Calculated properties

With r²SCAN, we obtain for an In atom (bonded to 5 O and 1 H; to 5 O without the defect; 2.07 Å from the defect) at an O vacancy holding one H (charge -1; as H on metal; the missing O was bonded to 3 In and 1 Zn; nearest metals In at 1.6 Å, In at 2.0 Å, Zn at 2.1 Å, In at 2.7 Å and In at 3.4 Å) in a-InGaZnO (In:Ga:Zn = 5:1:3) (remark: not checked against measurements; a learned potential made the glass; it may ionize in a larger cell; metals trap two of the electrons, and in HSE06 such forms are almost never as stable as charge +1; without the cell's charged background, about 0.2 eV higher per unit of positive charge; with the core hole its sign may differ) an initial-state In 1s binding-energy shift (relative to its element's mean in the defect-free film) of -0.46 eV and an initial-state In 1s binding-energy shift (relative to the same atom without the defect) of -0.27 eV. Calculations on an In atom (bonded to 6 O; 3.62 Å from the defect) at interstitial H (charge -1; as H on metal; nearest metals In at 1.8 Å, Ga at 2.1 Å, In at 2.7 Å, In at 2.9 Å and In at 3.3 Å) in amorphous In-Ga oxide (In:Ga = 3:1) with r²SCAN (remark: not checked against measurements; a learned potential made the glass; usually not the lowest form at this charge; without the cell's charged background, about 0.2 eV higher per unit of positive charge; with the core hole its sign may differ) yield an initial-state In 1s binding-energy shift (relative to its element's mean in the defect-free film) of 0.04 eV and an initial-state In 1s binding-energy shift (relative to the same atom without the defect) of -0.02 eV. With r²SCAN, we obtain for an In atom (bonded to 5 O; 3.78 Å from the defect) at an O vacancy holding two H (charge +2; as one H on metal and a hydroxyl; the missing O was bonded to 1 In and 2 Ga; nearest metals Ga at 1.9 Å, In at 1.9 Å, Ga at 3.1 Å, Ga at 3.2 Å and Ga at 3.6 Å) in a-InGaZnO (In:Ga:Zn = 2:3:1) (remark: not checked against measurements; a learned potential made the glass; includes a lasting rearrangement of the glass; without the cell's charged background, about 0.2 eV higher per unit of positive charge; with the core hole its sign may differ) an initial-state In 1s binding-energy shift (relative to its element's mean in the defect-free film) of 0.05 eV and an initial-state In 1s binding-energy shift (relative to the same atom without the defect) of 0.09 eV. Calculations on an In atom (bonded to 6 O; 2.62 Å from the defect) at interstitial H (charge -1; as a hydroxyl; nearest metals In at 2.5 Å, In at 2.6 Å, In at 2.8 Å, In at 2.9 Å and In at 3.0 Å) in non-crystalline In₂O₃ with r²SCAN (remark: not checked against measurements; a learned potential made the glass; it may ionize in a larger cell; metals trap two of the electrons, and in HSE06 such forms are almost never as stable as charge +1; includes a lasting rearrangement of the glass; without the cell's charged background, about 0.2 eV higher per unit of positive charge; with the core hole its sign may differ) yield an initial-state In 1s binding-energy shift (relative to its element's mean in the defect-free film) of -0.20 eV and an initial-state In 1s binding-energy shift (relative to the same atom without the defect) of -0.43 eV. Calculations on an In atom (bonded to 6 O; to 5 O without the defect; 3.64 Å from the defect) at an O vacancy with one H 2.7 Å away (charge -1; as H on metal; the missing O was bonded to 3 In; the metals nearest to the vacant site are Ga at 1.6 Å, In at 2.1 Å, In at 2.1 Å, In at 2.2 Å and In at 3.9 Å) in a-InGaZnO (In:Ga:Zn = 10:1:1) with r²SCAN (remark: not checked against measurements; a learned potential made the glass; it may ionize in a larger cell; metals trap two of the electrons, and in HSE06 such forms are almost never as stable as charge +1; without the cell's charged background, about 0.2 eV higher per unit of positive charge; with the core hole its sign may differ) yield an initial-state In 1s binding-energy shift (relative to its element's mean in the defect-free film) of 0.33 eV and an initial-state In 1s binding-energy shift (relative to the same atom without the defect) of 0.16 eV. Calculations on an In atom (bonded to 5 O; to 6 O without the defect; 3.45 Å from the defect) at an O vacancy with one H 6.8 Å away (charge +1; as H on metal; the missing O was bonded to 2 In, 1 Ga and 1 Zn; the metals nearest to the vacant site are Zn at 1.9 Å, In at 1.9 Å, Ga at 2.3 Å, In at 2.5 Å and In at 3.4 Å) in a-InGaZnO (In:Ga:Zn = 3:2:1) with r²SCAN (remark: not checked against measurements; a learned potential made the glass; includes a lasting rearrangement of the glass; without the cell's charged background, about 0.2 eV higher per unit of positive charge; with the core hole its sign may differ) yield an initial-state In 1s binding-energy shift (relative to its element's mean in the defect-free film) of 0.24 eV and an initial-state In 1s binding-energy shift (relative to the same atom without the defect) of 0.01 eV. With r²SCAN, we obtain for an In atom (with a share of the trapped electrons; neighbours O at 2.12, 2.19, 2.25 and 2.57 Å; nearest metal In at 2.81 Å; 5.16 Å from the defect) at interstitial H (charge -1; as a hydroxyl; nearest metals Ga at 2.4 Å, In at 2.6 Å, Ga at 2.8 Å, In at 3.0 Å and In at 3.1 Å) in amorphous oxide of In and Ga in the atomic ratio 2:1 (remark: not checked against measurements; a learned potential made the glass; metals trap two of the electrons, and in HSE06 such forms are almost never as stable as charge +1; without the cell's charged background, about 0.2 eV higher per unit of positive charge; with the core hole its sign may differ) an initial-state In 1s binding-energy shift (relative to its element's mean in the defect-free film) of 0.12 eV and an initial-state In 1s binding-energy shift (relative to the same atom without the defect) of -0.45 eV. With r²SCAN, we obtain for an In atom (bonded to 4 O; to 5 O without the defect; 2.44 Å from the defect) at an O vacancy holding one H (charge +1; as H on metal; the missing O was bonded to 1 In and 2 Zn; nearest metals Zn at 1.8 Å, Zn at 1.9 Å, In at 2.4 Å, In at 3.4 Å and Zn at 3.5 Å) in amorphous oxide of In and Zn in the atomic ratio 1:1 (remark: not checked against measurements; a learned potential made the glass; without the cell's charged background, about 0.2 eV higher per unit of positive charge; with the core hole its sign may differ) an initial-state In 1s binding-energy shift (relative to its element's mean in the defect-free film) of 0.08 eV and an initial-state In 1s binding-energy shift (relative to the same atom without the defect) of 0.23 eV. Calculations on an In atom (bonded to 5 O; 3.96 Å from the defect) at interstitial H (charge -1; as H on metal; nearest metals Zn at 1.6 Å, Zn at 2.4 Å, In at 2.7 Å, In at 3.3 Å and In at 3.4 Å) in amorphous oxide of In and Zn in the atomic ratio 2:1 with r²SCAN (remark: not checked against measurements; a learned potential made the glass; usually not the lowest form at this charge; without the cell's charged background, about 0.2 eV higher per unit of positive charge; with the core hole its sign may differ) yield an initial-state In 1s binding-energy shift (relative to its element's mean in the defect-free film) of 0.01 eV and an initial-state In 1s binding-energy shift (relative to the same atom without the defect) of -0.10 eV. With r²SCAN, we obtain for an In atom (bonded to 5 O; 3.76 Å from the defect) at an O vacancy (charge 0; the missing O was bonded to 3 In; nearest metals In at 1.7 Å, In at 1.8 Å, In at 2.1 Å, In at 3.5 Å and In at 3.8 Å) in amorphous oxide of In and Zn in the atomic ratio 5:1 (remark: not checked against measurements; a learned potential made the glass; it may ionize in a larger cell; with the core hole its sign may differ) an initial-state In 1s binding-energy shift (relative to its element's mean in the defect-free film) of 0.09 eV and an initial-state In 1s binding-energy shift (relative to the same atom without the defect) of -0.02 eV. With r²SCAN, we obtain for an In atom (bonded to 6 O; 3.41 Å from the defect) at interstitial H (charge +1; as a hydroxyl; nearest metals Zn at 2.2 Å, Zn at 2.5 Å, In at 2.6 Å, In at 2.6 Å and In at 2.8 Å) in amorphous oxide of In and Zn in the atomic ratio 1:2 (remark: not checked against measurements; a learned potential made the glass; without the cell's charged background, about 0.2 eV higher per unit of positive charge; with the core hole its sign may differ) an initial-state In 1s binding-energy shift (relative to its element's mean in the defect-free film) of -0.20 eV and an initial-state In 1s binding-energy shift (relative to the same atom without the defect) of 0.11 eV. With r²SCAN, we obtain for an In atom (bonded to 5 O; to 6 O without the defect; 2.61 Å from the defect) at an O vacancy with one H 2.2 Å away (charge -1; as H on metal; the missing O was bonded to 4 In; the metals nearest to the vacant site are In at 1.8 Å, In at 2.0 Å, In at 2.4 Å, In at 2.6 Å and In at 3.7 Å) in a-InGaZnO (In:Ga:Zn = 3:1:1) (remark: not checked against measurements; a learned potential made the glass; it may ionize in a larger cell; metals trap two of the electrons, and in HSE06 such forms are almost never as stable as charge +1; without the cell's charged background, about 0.2 eV higher per unit of positive charge; with the core hole its sign may differ) an initial-state In 1s binding-energy shift (relative to its element's mean in the defect-free film) of 0.16 eV and an initial-state In 1s binding-energy shift (relative to the same atom without the defect) of 0.22 eV. Calculations on an In atom (with a share of the trapped electrons; neighbours O at 2.05, 2.18 and 2.18 Å; nearest metal In at 2.89 Å; 1.56 Å from the defect) at an O vacancy (charge 0; the missing O was bonded to 2 In and 2 Zn; nearest metals In at 1.6 Å, In at 1.9 Å, Zn at 2.3 Å, Zn at 2.7 Å and Zn at 2.9 Å) in amorphous In-Ga-Zn oxide (In:Ga:Zn = 5:1:6) with r²SCAN (remark: not checked against measurements; a learned potential made the glass; with the core hole its sign may differ) yield an initial-state In 1s binding-energy shift (relative to its element's mean in the defect-free film) of 0.05 eV and an initial-state In 1s binding-energy shift (relative to the same atom without the defect) of 0.35 eV. With r²SCAN, we obtain for an In atom (bonded to 5 O; to 4 O without the defect; 2.88 Å from the defect) at interstitial H (charge +1; as a hydroxyl; nearest metals Zn at 2.4 Å, Zn at 2.4 Å, Zn at 2.5 Å, In at 2.7 Å and Zn at 2.7 Å) in amorphous oxide of In and Zn in the atomic ratio 1:5 (remark: not checked against measurements; a learned potential made the glass; without the cell's charged background, about 0.2 eV higher per unit of positive charge; with the core hole its sign may differ) an initial-state In 1s binding-energy shift (relative to its element's mean in the defect-free film) of 0.30 eV and an initial-state In 1s binding-energy shift (relative to the same atom without the defect) of -0.03 eV. Calculations on an In atom (neighbours O at 2.03, 2.14, 2.16, 2.16, 2.20 and 2.34 Å; nearest metal Ga at 2.99 Å; 3.33 Å from the defect) at interstitial H (charge +1; as a hydroxyl; nearest metals Ga at 2.6 Å, Ga at 2.6 Å, Ga at 2.7 Å, Ga at 3.1 Å and In at 3.3 Å) in amorphous oxide of In and Ga in the atomic ratio 1:2 with r²SCAN (remark: not checked against measurements; a learned potential made the glass; includes a lasting rearrangement of the glass; without the cell's charged background, about 0.2 eV higher per unit of positive charge; with the core hole its sign may differ) yield an initial-state In 1s binding-energy shift (relative to its element's mean in the defect-free film) of -0.27 eV and an initial-state In 1s binding-energy shift (relative to the same atom without the defect) of 0.31 eV. Calculations on an In atom (neighbours O at 2.11, 2.11, 2.13, 2.17, 2.20 and 2.31 Å; nearest metal Zn at 2.95 Å) in a-InGaZnO (In:Ga:Zn = 2:1:3) (non-defective cell, melt-quench realization 4) with r²SCAN (remark: not checked against measurements; a learned potential made the glass) yield an initial-state In 1s binding-energy shift (relative to its element's mean in the defect-free film) of -0.75 eV.